Computed values

crystal	system	functional	electron affinity [eV]
lead(II) selenide	thin film exposing the (110) face, thickness ~13 Å, Sn replacing the outermost Pb atoms	rev-vdW-DF2	4.40